Computed values

Ga3AlN2P2 (Cm, #8), O atom occupying a N lattice site (next to 4 Ga), 1-in-8 replacement / MACE-MPA-0 (machine-learned potential) / substitution energy: -2.49 eV
zinc-blende ZnS, Se atom occupying a S lattice site, 1-in-16 replacement / PBEsol / substitution energy: 0.38 eV
HfZr2N3 (I4/mmm), W substituting for Hf, 1 in 5 / PET-OMat-S (machine-learned potential) / substitution energy: 3.77 eV
LaAl2Ge2 (P-3m1, #164), Si atom occupying a Ge lattice site, 1-in-12 replacement / LAK (remark: doubtful: it includes the strain energy of another functional's geometry) / substitution energy: 0.07 eV